Task: estimate the DFT (r2SCAN) result for an O atom (bonded to 2 In and 1 Ga; 3.21 Å from the defect) at an O vacancy holding one H (charge -1; as H on metal; the missing O was bonded to 1 In and 2 Ga; nearest metals In at 1.8 Å, Ga at 2.0 Å, Ga at 2.2 Å, Ga at 3.3 Å and Ga at 3.5 Å) in amorphous In-Ga oxide (In:Ga = 1:5) (remark: such values missed their lab check; a learned potential made the glass; metals trap two of the electrons, and in HSE06 such forms are almost never as stable as charge +1).
Answer: ¹⁷O QCC (C_Q) 3.47 MHz and η (EFG) 0.44

Q: What does LAK on r2SCAN geometries give for an O atom (bonded to 2 Ga and 1 Zn; 3.67 Å from the defect) at an O vacancy (charge +2; the missing O was bonded to 4 Ga; nearest metals Ga at 2.0 Å, Ga at 2.1 Å, Ga at 2.3 Å, Ga at 2.4 Å and Ga at 3.6 Å) in a-Ga-Zn-O (cation ratio Ga:Zn = 5:1) (remark: such values missed their lab check; a learned potential made the glass)?
A: The ¹⁷O QCC (C_Q) is 5.28 MHz.

Task: estimate the r2SCAN with semicore states result for an O atom (bonded to 2 In and 2 Ga at 1.96 to 2.16 Å) in amorphous In-Ga oxide (In:Ga = 1:2) (defect-free, quenched sample 8) (remark: such values missed their lab check; a learned potential made the glass; the sign means little, as η is near 1).
Answer: ¹⁷O QCC (C_Q) -1.56 MHz

Task: estimate the LAK on r2SCAN geometries result for an O atom (bonded to 2 In and 2 Zn; 2.86 Å from the defect) at an O vacancy holding one H (charge -1; as H on metal; the missing O was bonded to 3 In and 1 Zn; nearest metals In at 2.2 Å, In at 2.2 Å, Zn at 2.3 Å, In at 2.3 Å and In at 3.1 Å) in amorphous In-Zn oxide (In:Zn = 1:2) (remark: such values missed their lab check; a learned potential made the glass; it may ionize in a larger cell; metals trap two of the electrons, and in HSE06 such forms are almost never as stable as charge +1).
Answer: ¹⁷O QCC (C_Q) -2.48 MHz